First-principles data

Compound	Case	Functional	Remark	Result
nitrogen diffusion in bulk face-centered cubic rhodium	-	DFT (PBEsol)	the same calculation in r2SCAN missed its lab check	Q (formation + migration) 1.40 eV
C dangling bond (backed by three C, a C on a Si site of the top layer) with N in place of the C near the interface of SiO2 on the polar faces of 4H-SiC (model 4)	1.1 Å into the 4H-SiC from interface 1, the Si face, (0001), of 4H-SiC against SiO2	HSE06 hybrid DFT	one site in one model; this method missed its lab check	a<sub>iso</sub> (14N, atom with the most spin, q = -1) 56.2 MHz